DFT results

BiScTeO6 (P-31c), electrons by r²SCAN+SOC -> Seebeck coefficient (1e+18 cm⁻³ doping, 600 K) -558 uV/K, Seebeck coefficient (1e+19 cm⁻³ doping, 600 K) -364 uV/K, Seebeck coefficient (1e+20 cm⁻³ doping, 600 K) -203 uV/K, Seebeck coefficient (1e+21 cm⁻³ doping, 600 K) -102 uV/K
KMgBO3 (P213), holes by r²SCAN+SOC (remark: The holes are so heavy that they may hop rather than move in bands, which the calculation assumes) -> Seebeck coefficient (1e+18 cm⁻³ doping, 600 K) 816 uV/K, Seebeck coefficient (1e+19 cm⁻³ doping, 600 K) 617 uV/K, Seebeck coefficient (1e+20 cm⁻³ doping, 600 K) 418 uV/K, Seebeck coefficient (1e+21 cm⁻³ doping, 600 K) 216 uV/K
CdP$_{2}$ (Pna2$_{1}$), n-type carriers by r²SCAN+SOC -> Seebeck coefficient (1e+18 cm⁻³ doping, 600 K) -636 uV/K, Seebeck coefficient (1e+19 cm⁻³ doping, 600 K) -438 uV/K, Seebeck coefficient (1e+20 cm⁻³ doping, 600 K) -247 uV/K, Seebeck coefficient (1e+21 cm⁻³ doping, 600 K) -84 uV/K
BiHSe$_{2}$O$_{6}$ (Cmc2$_{1}$), n-type carriers by HSE06+SOC -> Seebeck coefficient (1e+18 cm⁻³ doping, 600 K) -632 uV/K, Seebeck coefficient (1e+19 cm⁻³ doping, 600 K) -434 uV/K, Seebeck coefficient (1e+20 cm⁻³ doping, 600 K) -242 uV/K, Seebeck coefficient (1e+21 cm⁻³ doping, 600 K) -83 uV/K
rhombohedral BiI$_{3}$ (R-3), n-type carriers by HSE06+SOC -> Seebeck coefficient (1e+18 cm⁻³ doping, 600 K) -604 uV/K, Seebeck coefficient (1e+19 cm⁻³ doping, 600 K) -406 uV/K, Seebeck coefficient (1e+20 cm⁻³ doping, 600 K) -214 uV/K, Seebeck coefficient (1e+21 cm⁻³ doping, 600 K) -54 uV/K
Y$_{2}$Si$_{3}$O$_{3}$N$_{4}$ melilite, n-type carriers by r²SCAN+SOC -> Seebeck coefficient (1e+18 cm⁻³ doping, 600 K) -542 uV/K, Seebeck coefficient (1e+19 cm⁻³ doping, 600 K) -345 uV/K, Seebeck coefficient (1e+20 cm⁻³ doping, 600 K) -163 uV/K, Seebeck coefficient (1e+21 cm⁻³ doping, 600 K) -50 uV/K
filled skutterudite Ru$_{4}$ThP$_{12}$, mobile holes (h⁺) by r²SCAN+SOC (remark: The undoped crystal's own electrons and holes change the coefficient by 10 μV/K or more up to 10¹⁸ per cm³ at 300 K, up to 10¹⁹ at 600 K and up to 10²⁰ at 900 K, and the second set's often at heavier doping and lower temperature too. Those values hang on the gap, and on giving electrons and holes the same relaxation time. r2SCAN usually makes a gap too narrow. HSE06 gives these bands a gap of 0.37 eV) -> Seebeck coefficient (1e+18 cm⁻³ doping, 600 K) 83 uV/K, Seebeck coefficient (1e+19 cm⁻³ doping, 600 K) 121 uV/K, Seebeck coefficient (1e+20 cm⁻³ doping, 600 K) 78 uV/K
ScInO3 (P63/mmc), holes by r²SCAN+SOC -> Seebeck coefficient (1e+18 cm⁻³ doping, 600 K) 851 uV/K, Seebeck coefficient (1e+19 cm⁻³ doping, 600 K) 653 uV/K, Seebeck coefficient (1e+20 cm⁻³ doping, 600 K) 455 uV/K, Seebeck coefficient (1e+21 cm⁻³ doping, 600 K) 259 uV/K